Calculated properties

PBEsol on HSE06 geometries gives Zr on Al's site in wurtzite AlN (space group P63mc) (charge 0, spin 1/2, about Cs symmetry, nucleus: Al with 4 N at 1.85 to 1.90 Å, 3.2 Å from the atom with the most spin, mean of 2 alike) (remark: the isotropic part lacks core polarization) an isotropic ²⁷Al hyperfine coupling a of 19.1 MHz and an axial ²⁷Al hyperfine coupling b (A∥ = a + 2b) of 1.29 MHz. DD-PBE0 on HSE06 geometries gives the vacancy-N pair (V_Al–N_O) in theta-Al2O3 (space group C2/m, monoclinic) (charge +3, spin 1/2, on the Al site with 4 O at a mean 1.77 Å and the O site with 3 Al at a mean 1.83 Å, about Cs symmetry, nucleus: Al with 4 O at 1.74 to 1.89 Å, 2.86 Å from the atom with the most spin, mean of 2 alike) (remark: the isotropic part lacks core polarization) an isotropic ²⁷Al hyperfine coupling a of -2.34 MHz and an axial ²⁷Al hyperfine coupling b (A∥ = a + 2b) of 0.84 MHz.